DFT results

According to PBE+D3(BJ), cubic perovskite caesium lead bromide (remark: without LO-TO splitting) has a top optical phonon of 93 cm⁻¹. According to revPBE+D3(BJ), a nanosheet of diantimony tritelluride has an electron affinity of 3.92 eV.